Computed values

| crystal | space group | case | theory | result |
|---|---|---|---|---|
| La2BaSe3 | P-3m1, trigonal | - | optB86b-vdW | density of states within about 0.2 eV of the Fermi energy 0.483 states/eV per atom |
| Pd2TiSb | P4/mmm, tetragonal | - | HISS | density of states within about 0.2 eV of the Fermi energy 0.348 states/eV per atom; average electron speed at the Fermi level 4.731 10⁵ m/s |
| NiVSi | Imma, orthorhombic | keeping the NbNiSi lattice | LDA | density of states within about 0.2 eV of the Fermi energy 0.940 states/eV per atom |
| Ga3Pd2 | P-3m1, trigonal | keeping the Pd2Al3 lattice | HSE12s | density of states within about 0.2 eV of the Fermi energy 0.225 states/eV per atom |